Calculations on LiLaMg11 [C2/m, #12] with r2SCAN yield a perceptual lightness L* of 89, an a* (CIELAB colour) of 4, a yellowness (b*) of 0.00 and a C*ab of 4.

With r2SCAN, we obtain for La4PdN [C2/c] a perceptual lightness L* of 78, an a* (CIELAB colour) of -2, a yellowness (b*) of 12 and a C*ab of 12.